r²SCAN+rVV10 run on freestanding rutile-type TiO2 (P42/mnm) nanosheet with (100) faces and a thickness of 6 cation layers, 2×2 supercell, 8 H2O adsorbed on each surface per 54 Å² cell (remark: not checked against measurements; these methods wrongly put other TiO2 phases below rutile) finished: energy relative to bulk rutile (P42/mnm) and isolated H2O at 0 K = -299.5 meV per cation